Computed values

LiScPb2O6 (R3, #146), point defect Va_{Li}[0], 40-atom cell by r2SCAN+rVV10 -> net μ_spin per cell 1 μ_B, maximum site-projected spin moment 0.195 μ_B
tricalcium uranate (Ca3UO6) (R-3, #148), point defect Va_{U}[0] (site 1 of 2), 40-atom cell by TM -> net μ_spin per cell 6 μ_B, maximum site-projected spin moment 0.791 μ_B
ordered W0.5Mo0.5S0.25Te1.75 (P3m1, #156), point defect Va_{Te}[0] (site 6 of 7), 36-atom cell by DFT (LDA) (remark: doubtful: the moment doesn't fit the electron count, so bands are partly filled on this k-mesh) -> net μ_spin per cell 0.560 μ_B, maximum site-projected spin moment 0.150 μ_B
wolframite-type indium vanadate (P2/c, #13), point defect Ni_{V}, 1 in 4 by r2SCAN+rVV10 -> net μ_spin per cell 1 μ_B, maximum site-projected spin moment 0.339 μ_B
lanthanum zirconate pyrochlore, point defect Rh_{Zr}, 1 in 8 by DFT-PBEsol -> net μ_spin per cell 1 μ_B, maximum site-projected spin moment 0.569 μ_B
CuSe2Br (P2_1/c, #14), point defect Cl_{Se} (site 1 of 2), 1 in 16 by rVV10 -> net μ_spin per cell 1 μ_B, maximum site-projected spin moment 0.199 μ_B
ordered Cd0.5Zn0.5In2O4 (R3m, #160), point defect Va_{Zn}[0], 56-atom cell by DFT-r2SCAN -> net μ_spin per cell 2 μ_B, maximum site-projected spin moment 0.141 μ_B
Ca2CoPt3Si4 (P-4m2, #115), point defect Co_{Si}[0] (site 2 of 3), 30-atom cell by r2SCAN+rVV10 (remark: doubtful) -> net μ_spin per cell 4.344 μ_B
La3InO6 (Cmc21), As substituting for O (site 4 of 4), 1 in 24 by r2SCAN+D3(BJ)-ATM -> net μ_spin per cell 1 μ_B, maximum site-projected spin moment 0.455 μ_B
LiAlSe2 (I-42d), Ge substituting for Al, 10% Ge by DFT-PBEsol -> net μ_spin per cell 0.999 μ_B, maximum site-projected spin moment 0.167 μ_B
ceria (CeO2) (Fm-3m, #225), point defect Re_{Ce}, 1 in 16 by DFT-r2SCAN (remark: doubtful) -> net μ_spin per cell 3 μ_B, maximum site-projected spin moment 0.381 μ_B
PbGe2Br6, point defect Va_{Br}[0] (next to 3 Ge) in a sheet, 27-atom cell by DFT (LDA) (remark: doubtful) -> net μ_spin per cell 0.500 μ_B, maximum site-projected spin moment 0.233 μ_B
iron dititanate (FeTi2O5) (P-1, #2), point defect F_{O} (next to 2 Fe and 2 Ti), 1 in 20 by r2SCAN+rVV10 -> net μ_spin per cell 1 μ_B, maximum site-projected spin moment 3.575 μ_B
Ba3V4O13 (C2/c, #15), point defect Br_{O} (site 1 of 7), 1 in 26 by DFT-r2SCAN -> net μ_spin per cell 1 μ_B, maximum site-projected spin moment 0.354 μ_B
YLuNb2O8 (P2, #3), point defect Va_{Nb}[0] (site 2 of 2), 24-atom cell by WC -> net μ_spin per cell 5 μ_B, maximum site-projected spin moment 1.117 μ_B
B2 NiMn (Pm-3m, #221), point defect Sn_{Mn}, 1 in 16 by optB88-vdW (remark: doubtful) -> net μ_spin per cell 64.47 μ_B